Calculated properties

Crystal, Symmetry, Functional, E_form [eV per atom]
Ga4PAsSb2, Amm2, DFT-LDA, -0.20